First-principles data

crystal & system & method & remark & I_IR per cell (E ⊥ surface) [km/mol] \\
\hline
OH-terminated α-cristobalite SiO2(101) with 4.9 single Si-OH groups per nm² & band of the O-H stretch of OH bonded to Si (one mode per cell) at the reacting site after the step O-HfI3* + H → O-HfI2* + HI (earlier: HfI4 binds at O-H and loses I as HI), 1.6 nm² cell & rev-vdW-DF2 & not checked against measurements; the product may have lower forms & 41 \\